{"formula": "Zr_Ga at the 180° (21-30) domain wall in wurtzite GaN", "case": "array of kinks spaced 2.5 cells apart on an IDB*, wall moves as the kinks move, defect of charge +1, wall area 87 Å²/defect", "xc": "HSE06 on r2SCAN+rVV10 geometries", "remark": "not checked against measurements; uncorrected for its images' field, which can attract the wall", "defect–wall interaction energy, with attraction counted as positive [eV]": 0.139, "absolute energy difference between the two domains [eV]": 0.000}
{"formula": "MoO2Cl2 on an unpassivated Si0.5Ge0.5(100) film surface, buckled dimers, primitive (2×2) reconstruction", "case": "coverage 0.82 per nm², reacted: split into MoO2Cl (on Ge and Si) and Cl (on Si), 1 Mo-Cl bond opened", "xc": "ωB97M-V//r2SCAN+rVV10", "remark": "the same calculation in r2SCAN+rVV10 missed its lab check; one random arrangement of the alloy; other products may be lower", "reactive chemisorption energy, gas-phase reference (negative = exothermic) [eV]": -3.30}
{"formula": "non-crystalline HfO2 with 6.7 surface OH groups per square nanometer", "case": "reaction [C5H7O2]* + Ru(EtCp)2 → EtCp* + [C5H7O2]Ru(EtCp)* (Ru(EtCp)2 = bis(ethylcyclopentadienyl)ruthenium) at a full inhibitor layer of acetylacetone (enol) (bound by Hacac + OH* → C5H7O2* + H2O; 3.3 per nm²), 1.19 nm² supercell, gas pressure 10 Pa", "xc": "transition-state theory on ωB97M-V//r2SCAN+rVV10", "remark": "not checked against measurements; crowded by its periodic images; from a constrained structure, not a true saddle; one patch of a glass that a learned potential made; the final products' energy is unknown; with estimated vibrations", "log10 of the net rate per site in s⁻¹ at 150 °C, ignoring competing reactions": -50.1, "log10 of the net rate per site in s⁻¹ at 250 °C, ignoring competing reactions": -40.9, "log10 of the net rate per site in s⁻¹ at 350 °C, ignoring competing reactions": -34.6}
{"formula": "H-terminated Ge(110) (one H per surface Ge atom)", "case": "band of the Ge-H stretch of GeH bonded to three Ge (12 modes per cell), cell covering 1.4 square nanometres", "xc": "rev-vdW-DF2", "harmonic freq. (intensity-weighted avg.) [cm-1]": 1967}
{"formula": "amorphous multicomponent oxide with In, Ga and Zn cations in a mole ratio of 3:1:2", "case": "O atom (bonded to 2 In and 1 Ga; to 3 In and 1 Ga without the defect; 2.90 Å from the defect) at an O vacancy holding one H (charge +1; as H on metal; the missing O was bonded to 2 In, 1 Ga and 1 Zn; nearest metals Zn at 1.8 Å, In at 2.0 Å, In at 2.1 Å, Ga at 2.8 Å and Ga at 3.5 Å)", "xc": "r2SCAN meta-GGA", "remark": "such values missed their lab check; a learned potential made the glass", "nuclear quadrupole coupling constant C_Q of ¹⁷O [MHz]": 3.97, "ηQ": 0.39}
{"formula": "hydroxyl-terminated α-Al2O3(0001) at a bridging OH coverage of 15.3 nm⁻²", "case": "O atom (bonded to W) of intact adsorbed WOF4, 0.73 nm⁻² coverage", "xc": "r2SCAN on r2SCAN+rVV10 geometries", "Bader atomic charge q(O) in the electronic ground state [e]": -0.77}
{"formula": "*Al(CH3)ClF → *AlClF + *CH3 on the Al-terminated (100) facet of RuAl", "xc": "r2SCAN+rVV10//rev-vdW-DF2", "remark": "this method puts whole depositions too far uphill", "ΔE_rxn (species adsorbed separately) [eV]": 1.14}
{"formula": "an isolated pair of neutral Mn and Br atoms", "case": "lowest electronic state found, positive if the Br end is positive", "xc": "scalar-relativistic r2SCAN", "μ at 0.25 Å separation [D]": 0.49, "μ at 0.3 Å separation [D]": 1.35, "μ at 0.35 Å separation [D]": 0.95, "μ at 0.4 Å separation [D]": 2.97, "μ at 0.45 Å separation [D]": 2.81, "μ at 0.5 Å separation [D]": 3.99}
{"formula": "gaseous Ir(thd)(CO)", "case": "name: carbonyl(2,2,6,6-tetramethyl-3,5-heptanedionato)iridium", "xc": "binary-encounter-Bethe (BEB) theory on Hartree-Fock orbitals with an ωB97M-V threshold", "remark": "not checked against measurements; Hartree-Fock's electronic state may differ from DFT's", "rate coefficient for ionization by electron impact (Maxwell–Boltzmann distribution, k_BT_e = 2 eV) [m³/s]": 1.1e-15, "rate coefficient for ionization by electron impact (Maxwell–Boltzmann distribution, k_BT_e = 3 eV) [m³/s]": 7.5e-15, "rate coefficient for ionization by electron impact (Maxwell–Boltzmann distribution, k_BT_e = 5 eV) [m³/s]": 4.5e-14, "rate coefficient for ionization by electron impact (Maxwell–Boltzmann distribution, k_BT_e = 10 eV) [m³/s]": 2.4e-13}
{"formula": "beta-silicon nitride", "case": "S substituting for N, charge -2, spin 1/2, on the N site with 3 Si at a mean 1.74 Å, about C1 symmetry, nucleus: Si with 4 N at 1.70 to 1.75 Å, 5.49 Å from the atom with the most spin", "xc": "HSE06 hybrid DFT", "remark": "this charge is never the stable one", "Voronoi atomic spin population ρ [electrons]": 0.005, "s-orbital spin population in the atom's PAW sphere [electrons]": 0.002, "p contribution to the site's PAW-sphere spin magnetisation [electrons]": 0.003}
{"formula": "gaseous Hf(NMe2)2(OEt)⁻", "case": "singlet, anion of: bis(dimethylamido)(ethoxo)hafnium", "xc": "ωB97X-D3(BJ)", "Hf partial atomic charge (Hirshfeld) [e]": 0.17, "lowest Hirshfeld group charge among the N(CH3)2 ligands [e]": -0.42, "most positive Hirshfeld fragment charge of a dimethylamido (NMe2) ligand [e]": -0.36, "net Hirshfeld charge on the ethoxide ligand [e]": -0.39}
{"formula": "α-cristobalite SiO2(101) slab with single (Q3) silanols at a coverage of 4.9 nm⁻²", "case": "F atom (in F4P; bonded to P; F-P 1.60 Å; one of 2 alike) of reacted PF5 (split into F4HOP (with OH from the slab, with no bond to the surface) and F (on Si)), 0.61 nm⁻² coverage", "xc": "r2SCAN ΔSCF on r2SCAN+rVV10 geometries", "remark": "not checked against measurements; other products may be lower", "F 1s CLS w.r.t. site-averaged P-bound F in PF5(g) [eV]": -2.22, "initial-state part of the F 1s shift (relative to F bonded to P in gaseous PF5, the mean over its unlike such atoms) [eV]": -1.48, "final-state (screening) part of the F 1s shift (relative to F bonded to P in gaseous PF5, the mean over its unlike such atoms) [eV]": -0.74}
{"formula": "Ga dangling bond back-bonded to three N atoms near the Al2SiO5/GaN(0001) interface", "case": "0.9 Å into the GaN from interface 1, the Ga face, (0001), of GaN against Al2SiO5, total charge 0, reaction: Ga• + H2 → Ga-H + H", "xc": "RPBE", "remark": "one path at one site in one model; the end was held apart, and is no minimum; the released atom ends up bonded, not free; not checked against measurements", "backward barrier [eV]": 0.18, "reaction energy [eV]": 0.49}
{"formula": "Al2O3 (amorphous) contacted on both sides by TiN(001)", "case": "O atom (bonded to 3 Al at 1.76 to 1.92 Å; 4.1 Å into the amorphous Al2O3 from the electrode's outer plane) in a stack", "xc": "PBEsol ΔSCF on r2SCAN geometries", "remark": "atoms' shifts narrowly missed their lab check; one small model of the interface; the stack has a lower, rebuilt form; the oxide's binding energies are probably too high", "EB(O 1s) relative to EF, calibrated to one measured peak [eV]": 532.13}
{"formula": "iridium", "sg": "Fm-3m, no. 225", "case": "free-standing (100) nanofilm (thickness 0.77 nm), 4-atomic-layer slab, ordered H adsorption on the top side at a coverage of 6.7 × 10¹⁴ atoms/cm², conduction along [001] at 300 K", "xc": "PBEsol + non-self-consistent spin-orbit coupling on rescaled r2SCAN geometries", "remark": "not checked against measurements", "Sharvin conductance per unit width [G₀/nm]": 15.4, "ballistic conductance per unit area [×10¹⁵ S/m²]": 1.55, "ballistic conductance per unit area normalised by its bulk value": 0.797, "electrical conductivity normalized to the bulk value for the same constant relaxation time": 0.466, "ballistic conductance normalized to the clean-film value in the same crystallographic direction": 0.843}
{"formula": "gas-phase dissociation AlMe(OSiMe3) → AlMe + OSiMe3", "xc": "ωB97M-V//ωB97X-D3(BJ)", "remark": "not checked against measurements", "bond dissociation energy (BDE) at 0 K [eV]": 4.06}
{"formula": "dissociation of adsorbed CHCHCHO into adsorbed CCHCHO and H on Cu(111)", "xc": "r2SCAN+rVV10//rev-vdW-DF2", "remark": "the same calculation in rev-vdW-DF2 missed its lab check", "activation energy from the adsorbed reactant [eV]": 0.99}
{"formula": "4-layer WSe2 homostructure with AbA CaC AcA CbC interlayer registry", "case": "atomic planes listed from the bottom, A/B/C for anions and a/b/c for cations", "xc": "optB86b-vdW", "remark": "not checked against measurements", "electrostatic potential offset of layer 2 relative to layer 1 (averaged over each layer's atoms, layers labelled from the bottom) [mV]": 57.5, "electrostatic potential offset of layer 3 relative to layer 2 (averaged over each layer's atoms, layers labelled from the bottom) [mV]": 0.0, "electrostatic potential offset of layer 4 relative to layer 3 (averaged over each layer's atoms, layers labelled from the bottom) [mV]": -57.5}
{"formula": "gas-phase dissociative ionization e⁻ + GeMeBr3 → GeBr3⁺ + CH3 + 2 e⁻", "xc": "r2SCAN-D4//ωB97X-D3(BJ)", "remark": "not checked against measurements", "0 K thermochemical limit for the reaction [eV]": 11.07}
{"formula": "dimerized Si(100) slab (2×1 reconstruction, one terminal H per dimer atom)", "case": "band of the bend of SiH bonded to three Si (2 modes per cell) at the reacting site before the step Si-H* + AlMe3 → Si-AlMe2* + CH4, cell covering 1.2 square nanometres", "xc": "DFT (PBEsol)", "remark": "not checked against measurements; rough, from few k-points", "in-plane IR intensity per cell (x + y) [km/mol]": 580}
{"formula": "interstitial S inside the layer in free-standing monolayer MoSSe (Janus 2H)", "xc": "r2SCAN+rVV10 with spin–orbit coupling", "remark": "the same atoms are lower as another defect; such values missed their lab check", "trap level Et − Ev (-/0) [eV]": 1.90, "trap depth Ec − Et (-/0) [eV]": -0.31, "CTL (0/-1) w.r.t. vacuum [eV]": -3.91}
{"formula": "4H-SiC", "sg": "P63mc", "case": "B on Si's site next to interstitial F, 4H polytype, charge 0, Cs symmetry", "xc": "r2SCAN meta-GGA", "remark": "the structure may be metastable in r2SCAN", "d(F–C) at the defect [Å]": 1.484, "d(B–F) at the defect [Å]": 1.522, "net spin magnetic moment [μB]": 0}
{"formula": "gaseous (3-dimethylaminopropyl)dimethylindium (InMe2(dmp))", "case": "In atom (bonded to 3 C and N), free molecule", "xc": "RPBE ΔSCF on r2SCAN+rVV10 geometries", "remark": "its lab check passed, but lacked some of these elements", "In 3d5/2 core-level shift vs. In bonded to 3 C in gas-phase TMIn [eV]": -1.32}
{"formula": "IGZO", "sg": "P2/m, no. 10", "case": "Fe diffusing interstitially, with its cations ordered, path: the lowest for long-range travel along one line, charge +2", "xc": "DFT (PBEsol)", "remark": "a rival form or path lies close; the supercell may bias an open shell's anisotropy; not checked against measurements", "∂Em/∂ε_biax in the (001) plane, tensile strain positive [meV/%]": -24, "strain coefficient of the migration energy under uniaxial tension along [100] [meV/%]": -36}
{"formula": "SiH4* → SiH3* + H* on acac-precovered Rh(111) (1.3 acac/nm²)", "case": "1.57 nm² cell, acac: acetylacetonate", "xc": "rev-vdW-DF2", "remark": "this method missed its lab check on clean surfaces' barriers; it may split as it lands; the path may rise further; only an estimate, as no saddle converged; further bonds break past the saddle", "activation energy from the adsorbed reactant [eV]": 0.00}
{"formula": "Sc-doped wurtzite GaN with Sc on 50% of cation sites, confined to alternate (0001) planes", "case": "unstrained single-domain Ga24Sc24N48 supercell", "xc": "DFT (PBEsol)", "remark": "the same calculation in r2SCAN+rVV10 missed its lab check", "piezoelectric strain coefficient d33 [pm/V]": 16.1, "piezoelectric strain coefficient d31 [pm/V]": -6.1, "piezoelectric strain coefficient d15 [pm/V]": -5.5, "d33,f of a substrate-clamped film along the c axis [pm/V]": 8.57}
{"formula": "Ru(0001), with a quarter layer of O in hcp hollows (2×2)", "case": "reaction RuO4 → RuO3* + O*, 1.01 nm² cell", "xc": "r2SCAN+rVV10", "remark": "this method missed its lab check on barriers; a lower, reacted state exists", "activation energy Ea referenced to the adsorbed state [eV]": 0.27}
{"formula": "a free-standing (101) film of 3 cation layers cut from rutile (P42/mnm) GeO2", "case": "bare", "xc": "r2SCAN+rVV10", "remark": "not checked against measurements; it may have no barrier to the lower form; only metastable; the k-mesh can miss a band edge", "χ (bulk CBM, two-surface average) [eV]": 5.08}
{"formula": "a rearranged form of fluorinated β-Ga2O3(010), with terminal F and bridging F, after replacing 4.4 O per nm² by 2 F each", "case": "1.37 nm² cell", "xc": "r2SCAN+rVV10", "remark": "a rebuilt layer, which a real surface needn't reach", "avg. Bader partial charge prior to modification, surface Ga binding 1 added F [e]": 2.03, "mean Bader charge of surface Ga bonded to 1 added F, after modification [e]": 2.07, "average bond length d_avg of unbroken back bonds to F and O (pre-modification, surface Ga that bonds to 1 added F) [Å]": 1.954, "bond distance averaged over the intact back bonds from surface Ga carrying 1 added F to its F and O neighbors, after modification [Å]": 1.942}
{"formula": "scission of SiCl2CH3* into SiClCH3* and Cl* on the (100) face of the δ phase of Ni2Si terminated by Ni (axes b < a < c)", "xc": "optB88-vdW//rev-vdW-DF2", "remark": "not checked against measurements", "ΔE_rxn (species adsorbed separately) [eV]": -0.07}
{"formula": "h-BN-like Al0.83Sc0.17N with 8.33% Lu substitution on the cation sublattice, layers constrained to be planar", "case": "fully relaxed, single Al36Sc8Lu4N48 SQS", "xc": "r2SCAN meta-GGA", "remark": "not checked against measurements", "a-axis length [Å]": 3.412, "c-axis length [Å]": 4.298}
{"formula": "gas-phase reaction MoF4 + H2 → MoHF3 + HF", "xc": "ωB97M(2)//PBE0-D3(BJ)", "remark": "not checked against measurements", "298 K reaction enthalpy [kJ/mol]": 68.5}